Simulation summary

Crystal  System  Method  Remark  Result
amorphous In<sub>2</sub>O<sub>3</sub>  O atom (bonded to 3 In; 3.72 Å from the defect) at interstitial H (charge -1; as a hydroxyl; nearest metals In at 2.9 Å, In at 2.9 Å, In at 2.9 Å, In at 3.0 Å and In at 3.0 Å)  HSE06 on r²SCAN geometries  such values missed their lab check; a learned potential made the glass; it may ionize in a larger cell; metals trap two of the electrons, and in HSE06 such forms are almost never as stable as charge +1; includes a lasting rearrangement of the glass  C_Q (e²qQ/h) of ¹⁷O 6.08 MHz
low-density amorphous InGaZnO<sub>4</sub> (5.24 g/cm³)  O atom (bonded to 1 In, 1 Ga and 1 Zn; 2.74 Å from the defect) at interstitial H (charge +1; as a hydroxyl; nearest metals Zn at 2.4 Å, In at 2.5 Å, In at 2.7 Å, In at 2.7 Å and Zn at 3.6 Å)  LAK on r²SCAN geometries  such values missed their lab check; a learned potential made the glass  C_Q (e²qQ/h) of ¹⁷O 4.91 MHz
a-InGaZnO (In:Ga:Zn = 5:1:3)  O atom (bonded to 3 In and 1 Zn; 3.93 Å from the defect) at an O vacancy holding two H (charge 0; as two H on metals; the missing O was bonded to 2 In and 1 Zn; nearest metals In at 2.1 Å, In at 2.1 Å, Zn at 2.2 Å, In at 3.2 Å and Zn at 3.2 Å)  r²SCAN  such values missed their lab check; a learned potential made the glass  C_Q (e²qQ/h) of ¹⁷O 1.32 MHz; asymmetry η<sub>Q</sub> of the quadrupole coupling tensor 0.76
amorphous In-Zn-O with In:Zn = 1:2  O atom (bonded to 2 In and 2 Zn at 1.95 to 2.23 Å), quenched sample no. 2, free of defects  r²SCAN with semicore states  such values missed their lab check; a learned potential made the glass  C_Q (e²qQ/h) of ¹⁷O 2.67 MHz
amorphous In-Ga-Zn oxide (In:Ga:Zn = 1:3:2)  O atom (bonded to 2 Ga and 1 Zn; 3.53 Å from the defect) at interstitial H (charge +1; as a hydroxyl; nearest metals Ga at 2.4 Å, Zn at 2.5 Å, Ga at 2.9 Å, In at 3.0 Å and In at 3.0 Å)  HSE06 on r²SCAN geometries  such values missed their lab check; a learned potential made the glass  C_Q (e²qQ/h) of ¹⁷O 6.17 MHz
a-InGaZnO (In:Ga:Zn = 2:1:1)  O atom (bonded to 1 In and 2 Ga; to 2 In and 2 Ga without the defect; 3.61 Å from the defect) at an O vacancy (charge +2; the missing O was bonded to 2 In and 1 Ga; nearest metals In at 2.3 Å, Ga at 2.4 Å, In at 2.4 Å, In at 2.7 Å and Ga at 3.5 Å)  HSE06 on r²SCAN geometries  such values missed their lab check; a learned potential made the glass; includes a lasting rearrangement of the glass  C_Q (e²qQ/h) of ¹⁷O -3.53 MHz
amorphous In-Ga-Zn oxide (In:Ga:Zn = 5:1:6)  O atom (bonded to 1 In and 3 Zn; 3.22 Å from the defect) at an O vacancy holding one H (charge +1; as H on metal; the missing O was bonded to 1 In, 1 Ga and 1 Zn; nearest metals Ga at 1.8 Å, In at 2.0 Å, Zn at 2.8 Å, In at 3.4 Å and Zn at 3.7 Å)  HSE06 on r²SCAN geometries  such values missed their lab check; a learned potential made the glass  C_Q (e²qQ/h) of ¹⁷O -2.87 MHz
amorphous In-Zn-O with In:Zn = 1:1  O atom (bonded to 3 In and 1 Zn; 3.61 Å from the defect) at an O vacancy holding two H (charge 0; as two H on metals; the missing O was bonded to 2 In and 1 Zn; nearest metals Zn at 1.9 Å, In at 2.0 Å, In at 2.1 Å, In at 3.1 Å and In at 3.4 Å)  r²SCAN  such values missed their lab check; a learned potential made the glass; includes a lasting rearrangement of the glass  C_Q (e²qQ/h) of ¹⁷O 1.80 MHz; asymmetry η<sub>Q</sub> of the quadrupole coupling tensor 0.24